We ran PBE+D3(BJ) on AgAuIn2N2I2 (C2) and found that its energy of mixing from AgInNI and AuInNI in the I212121 structure is -8.624 meV/atom.